Simulation summary

| Compound | Space group | Case | experiment | Theory | Remark | m$_e$* [m0] |
|---|---|---|---|---|---|---|
| TeAsI | P2$_1$/m | -1.2% biaxial strain in the (100) plane | - | HSE06+D3 | - | 0.28 |
| β-Si3N4 | P63/m | -0.8% uniaxial strain along [0001] | Si3N4 (amorphous): electron mass 0.5 m_e (film, approximate value) | LDA | - | 0.49 |
| KCNS | Pbcm | +1% uniaxial strain along [100] | - | SCAN | doubtful: the result may have an error that comes from the set-up or the analysis | 1.02 |
| CsRhS$_2$ | R$\bar{3}$m | - | - | GGA-PBEsol | - | 0.36 |
| Ga$_2$Al$_4$P$_5$As | Cm | +1% biaxial strain in the (001) plane | - | r²SCAN | - | 0.35 |
| Cd$_2$ZnWO$_6$ | P2$_1$/c | +4.5% shear strain between [001] and [010] | - | GGA-PBEsol | doubtful | 0.61 |
| SrSnS$_2$ | R$\bar{3}$m | - | - | AM05 | - | 0.27 |
| elpasolite Cs$_2$NaYbCl$_6$ | - | - | - | HSE | - | 0.38 |
| TlGaCl$_6$ | C2 | - | - | rev-vdW-DF2 | - | 0.70 |
| Bi$_2$Te$_3$O$_{10}$ | C2/c | -1.5% biaxial strain in the (001) plane | - | GGA-PBEsol | - | 2.57 |
| silicon(IV) oxide | P6$_3$22 | - | SiO2 (amorphous): electron mass 0.5 m_e (film, tunnelling effective mass, thermally grown thin oxide, Fowler-Nordheim tunnelling) | r²SCAN | - | 0.57 |
| Rb$_2$ScSbSe$_4$ | P2/m | - | - | vdW-DF-cx | - | 0.35 |